compound; space group; case; method; remark; result
Ti at the Cu/β-Si₃N₄ coincidence phase boundary, (111) plane of Cu against (0001) plane of β-Si₃N₄; -; solute coverage 1 atom per 0.50 nm², 9:1 coincidence cell, 0° rotation, Si₃N₄ strained -0.3% and -0.3%; DFT (r2SCAN); "not checked against measurements; an idealized interface, with no sites tried inside the Si3N4; the conductor would break within itself first; the fracture surfaces are metastable"; free-surface segregation energy from a substitutional site in bulk Cu (negative if bound) (solute on the Cu fracture surface) 0.00 eV
Mo(110) (clean surface); -; "reaction Mo-[C3H7Si]* + MoO2Cl2 → Mo-MoOCl2(O[C3H7Si])* at a full inhibitor layer of trichloro(propyl)silane (bound by Si(nPr)Cl3 → SiC3H7* + 3 Cl*; 2.0 per nm²), 1.54 nm² supercell, gas pressure 10 Pa"; transition-state theory on rev-vdW-DF2//r2SCAN+rVV10; "not checked against measurements; from a constrained structure, not a true saddle; the top may be a constrained point on the way into the layer; with estimated vibrations"; log10 of the rate constant of the reaction from the adsorbed state in s⁻¹ (400 °C) 10.8
a-InZnO (In:Zn = 1:1); -; "O atom (bonded to 1 In and 3 Zn; 3.31 Å from the defect) at interstitial H (charge -1; as a hydroxyl; nearest metals Zn at 2.5 Å, In at 2.6 Å, In at 2.7 Å, Zn at 2.8 Å and In at 2.8 Å)"; LAK on r2SCAN geometries; "such values missed their lab check; a learned potential made the glass; it may ionize in a larger cell; metals trap two of the electrons, and in HSE06 such forms are almost never as stable as charge +1; includes a lasting rearrangement of the glass; the sign means little, as η is near 1"; quadrupole coupling C_Q of ¹⁷O 2.08 MHz
the aqueous oxidation of the Si-Si bond of Si(SiH3)(NH2)(OH)-SiH3 (a cluster model of silicon with nitrogen) by peracetic acid; -; 3 further explicit waters, etchant at 1 mol/L, multistep oxidation; LC-ωPBE-D3(BJ)/SMD//B3LYP-D4; this method missed its lab check; "Gibbs energy of the reactant complex relative to the separated reactants (25 °C) 20.4 kJ/mol; Gibbs energy of the first transition state relative to the separated reactants (Si-O forms, 25 °C) 44.7 kJ/mol; Gibbs energy of the intermediate relative to the separated reactants (adduct, 25 °C) -6.1 kJ/mol; Gibbs energy of the second transition state relative to the separated reactants (2 Si-O bonds form, Si-Si breaks and O-O breaks, 25 °C) 47.2 kJ/mol; Gibbs energy of the product complex relative to the separated reactants (25 °C) -544.2 kJ/mol"
polar o-ZrO₂ with 6.25% of the cations replaced by Gd and 1.56% of the O sites left vacant as compensation; -; uniform switching through the tetragonal structure, (001) film, ε_biax = 0%, one quasirandom Zr₃₀Gd₂O₆₃ cell; r2SCAN+rVV10; "this method missed its lab check; real films switch at far lower fields"; "intrinsic coercive field from the path's steepest slope (forward) 5.8 MV/cm; intrinsic coercive field from the path's steepest slope (backward) 4.4 MV/cm"
HF/Ge(100) at a coverage of 4.7 HF per nm², starting from the clean p(2×2) buckled-dimer surface; -; removal of one surface atom as GeF2(g), cell area 1.28 nm²; RPBE//r2SCAN+rVV10; "not checked against measurements; a rebuilt layer, which a real surface needn't reach; an upper bound"; removal energy (at the easiest site found, with any ligands taken from the surface) 0.67 eV
dissociation of SiHCl₂* into SiCl₂* and H* on the Si-terminated TiSi(210) surface (lattice parameters b < c < a); -; -; harmonic transition-state theory on optB88-vdW//rev-vdW-DF2; the same calculation in rev-vdW-DF2 missed its lab check on barriers; "log10 of the forward rate constant in s⁻¹ (200 °C) 7.7; log10 of the forward rate constant in s⁻¹ (300 °C) 8.7; log10 of the forward rate constant in s⁻¹ (400 °C) 9.4; log10 of the backward rate constant in s⁻¹ (300 °C, per site at unit coverages) 10.0"
silicon oxidation by aqueous Br₂ in the cluster approximation (Si-Si bond of Si(SiH₃)F₂-SiH₃); -; one-step oxidation pathway at c_etchant = 1 M, model with 3 additional explicit H₂O; r2SCAN-D4/SMD//B3LYP-D4; "this method missed its lab check; the change with temperature is unreliable"; log10 of the Eyring rate per bond in s⁻¹ (80 °C, 1 mol/L of etchant) 1.8
fluorinated wz-ZnO(10-10), 11.9 F nm⁻²; -; ligand transfer F* + TiCl4 → Cl* + TiFCl3, which hands Cl to a top Zn atom (originally bonded to 4 F and 1 O), cell area 1.34 nm²; ωB97M-V//r2SCAN+rVV10; "r2SCAN+rVV10 missed its lab check on barriers; a higher saddle may lie on the way; a ligand has nearly transferred in the adsorbed state; a lower path may exist; includes a rearrangement after desorption; the barrier may be largely the molecule's release from another site; the saddle covers only part of the step; the surface is metastable, as it has a lower form"; overall barrier (largest rise from any state to a later one, desorption included) 0.90 eV
otherwise clean silicon(001)-2×1 with one germanium atom in the nearest like top site not bonded to the site; -; reaction Cl* + H* → HCl(g) (recombinative desorption) at the two atoms of one dimer (Si-Cl and Si-H), surface supercell of 2.36 nm²; r2SCAN+rVV10; "this method missed its lab check on barriers; a lower path may exist; no saddle was found"; activation barrier 2.90 eV
diamond cubic Si; Fd-3m; complex formed by a C substitutional and a Pt substitutional, charge -1, spin 1/2, about Cs symmetry, nucleus: Si with 4 Si at 2.35 to 2.39 Å, 5.44 Å from the atom with the most spin; hybrid DFT (HSE06); the isotropic part lacks core polarization; "principal ²⁹Si hyperfine value (smallest in size) -31.4 MHz; principal ²⁹Si hyperfine value (middle in size) -31.5 MHz; principal ²⁹Si hyperfine value (largest in size) -37.8 MHz"
hydroxylated (-111) surface of monoclinic HfO₂ with 2.3 terminal and 2.3 bridging OH groups per nm²; -; "surface O atom (bonded to 3 Hf; 1.7 Å below the surface's top heavy atom; one of 3 alike)"; r2SCAN+rVV10; -; "shortest bond length O-Hf 2.07 Å; longest bond length O-Hf 2.15 Å"
gaseous CoI(CO)2⁻; -; anion of: dicarbonyliodocobalt; ωB97M-V//ωB97X-D3(BJ); spin-contaminated; ground-state spin multiplicity 2
amorphous In-Zn oxide (In:Zn = 1:3); -; "O atom (bonded to 2 In and 2 Zn; 2.99 Å from the defect) at an O vacancy (charge +2; the missing O was bonded to 3 In and 1 Zn; nearest metals Zn at 1.7 Å, In at 2.6 Å, In at 2.7 Å, In at 2.8 Å and Zn at 3.2 Å)"; HSE06 on r2SCAN geometries; "such values missed their lab check; a learned potential made the glass; includes a lasting rearrangement of the glass"; quadrupole coupling C_Q of ¹⁷O -1.60 MHz
unsupported (101) nanosheet comprising 8 cationic layers of orthorhombic Pbcn-ZrO₂; -; planes indexed using lattice constants 5.0, 5.6, 5.2 Å, after adsorption of 3 H₂O on each face of the 41 Å² cell; r2SCAN+rVV10; "not checked against measurements; the Pbcn crystal isn't quite a minimum"; "effective coordination number in cation layer 1 (counted from the surface, mean of both faces) 5.9; effective coordination number in cation layer 2 (counted from the surface, mean of both faces) 6.0; effective coordination number in cation layer 3 (counted from the surface, mean of both faces) 5.6; effective coordination number in cation layer 4 (counted from the surface, mean of both faces) 5.7"
Si₂Cl₆ + bare rutile SnO₂(110) system; -; molecularly adsorbed at 0.78 per nm²; r2SCAN+rVV10; at best metastable, as a reacted form is lower in r2SCAN+rVV10; "deformation energy of the surface 0.05 eV; deformation energy of the adsorbate 0.07 eV; interaction energy of the deformed adsorbate and surface -1.16 eV; nonlocal dispersion term of the adsorption energy -0.52 eV"
Ga dangling bond back-bonded to three N atoms near the interface of Si₃N₄ on the polar faces of Al₀.₂₅Ga₀.₇₅N; -; 0.6 Å into the Al0.25Ga0.75N from interface 1, the metal face, (0001), of Al0.25Ga0.75N against Si3N4, total charge 0, reaction: Ga• + H2O → Ga-OH + H; hybrid DFT (HSE06); "one path at one site in one model; the bonds that change differ from those named; a higher saddle may be missing; the products have a lower arrangement; not checked against measurements"; reverse barrier 0.79 eV
gaseous OMCTS; -; name: octamethylcyclotetrasiloxane; ωB97M-V//ωB97X-D3(BJ); -; "vertical ionization energy 9.90 eV; adiabatic ionization energy 8.98 eV"
argutite (GeO₂); -; interstitial H atom, chemical potentials referenced to the elemental phases; r2SCAN with HSE06 band edges; not checked against measurements; "formation energy with Fermi level in mid gap -0.31 eV; most stable charge with Fermi level in mid gap 1 e"
gaseous SiCl2⁻; -; doublet, anion of: silicon dichloride; ωB97X-D3(BJ); -; "Hirshfeld charge on the Si atom -0.29 e; Hirshfeld charge on each Cl atom -0.35 e; Hirshfeld spin population on the Si atom 0.83; Hirshfeld spin population on each Cl atom 0.08"
cerium-doped tetragonal-phase HfO₂ (P42/nmc), doping level 6.25% of cation sites; -; in-plane cell vectors of the polar phase's (001) plane scaled by 0% biaxial strain, own orientation of lowest energy, one special quasi-random Hf₃₀Ce₂O₆₄ cell; r2SCAN+rVV10; -; "effective coordination number of Ce 7.5; mean bond length of Ce 2.291 Å; effective coordination number of Hf 6.4; mean bond length of Hf 2.135 Å; effective coordination number of O 3.2; mean bond length of O 2.143 Å"
gas-phase dissociative electron attachment e⁻ + TiH(NHMe)3 → Ti(NHMe)3 + H⁻; -; -; PBE0-D3(BJ)//ωB97X-D3(BJ); not checked against measurements; thermochemical threshold energy at 0 K 2.02 eV
amorphous InGaZnO4 of low density (5.24 g/cm³); -; Zn atom (bonded to 5 O at 1.96 to 2.22 Å), defect-free, quenched sample 3; DFT (r2SCAN); "such values missed their lab check; a learned potential made the glass"; "quadrupole coupling C_Q of ⁶⁷Zn 23.7 MHz; field-gradient asymmetry η 0.56"
hydroxyl-covered (0001) face of alpha-Al₂O₃ with 15.3 bridged OH groups/nm²; -; "band of the bend of OH bonded to two Al and Mo (mixed with the bend of OH bonded to two Al; the 4th highest in wavenumber of 4 such; one mode per cell) at the reacting site after the step O-H* + MoOCl4 → O-MoOCl3* + HCl, simulation cell of 1.4 nm²"; r2SCAN+rVV10; "the product may have lower forms; less sure, as it couples to atoms that were held"; share of the named motion in the band 47 %
Σ5 (001) twist grain boundary in fcc Au; -; -; DFT (r2SCAN); not checked against measurements; "work of separation to the crystal's plain, relaxed faces 1.79 J/m²; work of cleaving the perfect crystal on the boundary's planes 2.10 J/m²"
rhombohedral BaTiO3; R3m; Sr on Ti's site; hybrid DFT (HSE06); a further charge may be stable; "highest stable charge 0.00 e; lowest stable charge -2 e"
non-crystalline Ga₂O₃; -; "O atom (bonded to 3 Ga; 3.51 Å from the defect) at an O vacancy holding two H (charge 0; as two H on metals; the missing O was bonded to 4 Ga; nearest metals Ga at 1.8 Å, Ga at 2.1 Å, Ga at 2.2 Å, Ga at 2.3 Å and Ga at 3.2 Å)"; DFT (r2SCAN); "not checked against measurements; a learned potential made the glass; with the core hole its sign may differ"; "initial-state O 1s binding-energy shift (relative to its element's mean in the defect-free film) 0.28 eV; initial-state O 1s binding-energy shift (relative to the same atom without the defect) 0.08 eV"
amorphous SiO₂ with 4.1 OH/nm²; -; "reaction O-[C4H12NSi]* + Ti(NMe2)4 → O-Ti(NMe2)3* + [C4H12NSi]NMe2 (Ti(NMe2)4 = tetrakis(dimethylamido)titanium) at a full inhibitor layer of bis(dimethylamino)dimethylsilane (bound by SiMe2(NMe2)2 + H* → SiC4H12N* + C2H7N; 2.1 per nm²), supercell area of 1.45 nm²"; rev-vdW-DF2//r2SCAN+rVV10; "not checked against measurements; an unconfirmed saddle; one patch of a glass that a learned potential made; the slab has a lower form"; "transition-state energy (relative to the separated reactants) 1.67 eV; activation barrier (from the adsorbed state) 2.30 eV"
gaseous As(NH2); -; name: amidoarsenic; binary-encounter-Bethe (BEB) theory on Hartree-Fock orbitals with an ωB97M-V threshold; "not checked against measurements; a ground state's spin is unsure"; "peak total electron-impact ionization cross section 6.69 Å²; electron energy at the peak of the ionization cross section 62 eV"
m-ZrO₂ (P21/c) with Ge on 6.25% of cation sites, arranged so the dopants fill neighbouring cation planes in turn, the planes normal to the polar phase's b axis; -; unstrained Zr₃₀Ge₂O₆₄ supercell; hybrid DFT (HSE06); not checked against measurements; "shortest edge of the pseudocubic cell 5.132 Å; middle edge of the pseudocubic cell 5.151 Å; longest edge of the pseudocubic cell 5.354 Å"
an isolated pair of neutral Be and Hg atoms; -; lowest electronic state found, relative to the separate atoms; scalar-relativistic ωB97M-V; not checked against measurements; "interaction energy (1 Å apart) 47.80 eV; interaction energy (1.1 Å apart) 31.55 eV; interaction energy (1.2 Å apart) 21.25 eV; interaction energy (1.3 Å apart) 14.51 eV; interaction energy (1.4 Å apart) 9.989 eV; interaction energy (1.5 Å apart) 6.894 eV"
fifth intermediate in the aqueous cleavage of the Si-O bond of Si(NH2)2(OH)-OSiH3 (a cluster model of silicon oxynitride) by HF with H3O⁺; -; "3 further explicit waters, etchant at 1 mol/L, its parts already together, associative path; at this point: adduct"; ωB97M-V/SMD//B3LYP-D4; -; "Si-O Wiberg bond order (bond to the leaving group) 0.41; intrinsic atomic orbital charge on the central Si 1.84 e; intrinsic atomic orbital charge on the leaving O -0.85 e; Si-F Wiberg bond order (new bond) 0.49"